Computed values

crystal; symmetry; case; functional; remark; result
gaseous SbF2Br; -; name: bromodifluoroantimony; binary-encounter-Bethe (BEB) theory on G0W0 levels//ωB97X-D3(BJ); this method missed its lab check; σ_max (total electron-impact ionization) 9.95 Å²
a Si dangling bond (backed by two Si and one O) near the interface of SiO2 on Si(001) (model 3); -; 0.7 Å into the Si from interface 2, total charge 0, reaction: Si• + H2O → Si-OH + H; r2SCAN+rVV10; "one path at one site in one model; the bonds that change differ from those named; the released atom ends up bonded, not free; only one step of a longer route, starting from an intermediate; not checked against measurements"; E_a,rev 0.91 eV
amorphous LaAlO3; -; reaction Al-O + H2 → Al-H + H-O of one molecule with one Al-O bond, at one 1.76 Å bond picked as typical, with the attacked Al bonded to 4 O, and the leaving O to 2 Al and 1 La at angles of 113° and 125° to the bond; r2SCAN on r2SCAN+rVV10 geometries; "barely checked against measurements; a learned potential made the glass; other bonds change too; probably about 0.2 eV too low, to judge by coupled cluster on molecules; the search is unsure in glasses with a metal; the attacked bond doesn't fully break"; barrier height ΔE‡ relative to the infinitely separated molecule and glass 2.30 eV
dissociation of adsorbed SiH3N(CH3)2 into adsorbed N(CH3)2 and SiH3 on the Ni/Si-terminated NiSi(111) surface bearing 6.9 Cl atoms per nm²; -; A = 1.16 nm²; rev-vdW-DF2; "this method missed its lab check on clean surfaces' barriers; the layer rearranges into a higher form than its reference, and a lower one may exist; only an estimate, as no saddle converged"; "forward activation barrier from the adsorbed reactant 1.40 eV; transition-state energy referenced to the vapour-phase reactant 0.66 eV"
amorphous indium-gallium oxide (2:1 In:Ga); -; "In atom (neighbours O at 2.11, 2.15, 2.21, 2.26 and 2.26 Å; H at 1.85 Å; nearest metal Ga at 3.01 Å; 1.85 Å from the defect) at an O vacancy holding one H (charge -1; as H on metal; the missing O was bonded to 2 In and 1 Ga; nearest metals In at 1.9 Å, In at 2.0 Å, Ga at 2.8 Å, In at 3.4 Å and In at 3.4 Å)"; HSE06 ΔSCF on r2SCAN geometries; "not checked against measurements; a learned potential made the glass; it may ionize in a larger cell; metals trap two of the electrons, and in HSE06 such forms are almost never as stable as charge +1; includes a lasting rearrangement of the glass; without the cell's charged background, about 0.2 eV higher per unit of positive charge"; In 3d core-level shift (CLS) from the mean In binding energy in the pristine film -0.29 eV
a 2-atom Mn cluster on α-cristobalite SiO2(101) with 2.4 OSiMe3 and 2.4 OH per nm²; -; lowest form found, unreacted with the surface; PBEsol; "the same calculation in r2SCAN+rVV10 missed its lab check; may include a change of the surface itself; an atom lies within the surface; rests on an intact structure that is metastable against reacting with the surface"; E_bind per atom, free-atom reference (positive = stable) 0.74 eV
TaC; No. 225; I bound to the C vacancy, I coordination: 6 Ta + 12 C; r2SCAN; -; "energy quantum of the softest of the three localised iodine vibrations with the host held fixed 29 meV; energy quantum of the second-highest of the three localised iodine vibrations with the host held fixed 29 meV; ħω_max of the three I modes (fixed host) 29 meV"
pristine tungsten (110) substrate; -; "F atom (bonded to W; F-W 1.87 Å) of intact adsorbed WF6, θ = 0.88 nm⁻²"; RPBE ΔSCF on r2SCAN+rVV10 geometries; "its lab check passed, but had no case like this; at best metastable, as a reacted form is lower; a charge-transfer final state, so the main line may lie higher"; binding energy of the F 1s photoemission line (zero at the Fermi level, calibrated using one measured line) 683.92 eV
single Au atom on suspended single-layer 1T-ZrS2 with one V_S in the top face; -; -; HSE06+rVV10 on r2SCAN+rVV10 geometries; the same calculation in r2SCAN+rVV10 missed its lab check; energy relative to an adatom on the pristine sheet at the transition state for passing through 0.09 eV
Ge(100)(2×1)-H (one H atop each dimer atom) with 3.1 F per nm² substituted for H; -; removal of one surface atom as GeF2(g), cell area 1.28 nm²; r2SCAN+rVV10; "not checked against measurements; an upper bound"; lowest removal energy found among the sites, with any ligands supplied by the surface 3.85 eV
reaction Ir(MeCp)(cod)* → Ir(MeCp)* + cod* on Ir(211) precovered with 1.1 (MeCp) per nm²; -; 1.82 nm² cell, cod: 1,5-cyclooctadiene; rev-vdW-DF2; "this method missed its lab check on clean surfaces' barriers; an adsorbate's ring lies on the surface, and has nearly left its metal; DFT didn't follow the whole path"; forward activation barrier from the adsorbed reactant 0.81 eV
β-Ga2O3; C2/m; P on O's site, on the O site with 4 Ga neighbours at a mean 2.01 Å, net spin 1 μB at charge +4 and 0 μB at charge +3; r2SCAN; "it has rearranged away from the named sites; one charge is never the lowest (negative U); the same atoms are lower as another defect; an unsure charge correction; the host also self-traps holes; such energies were too low in their lab check"; vertical optical transition energy for hole ionization at q = +4 2.52 eV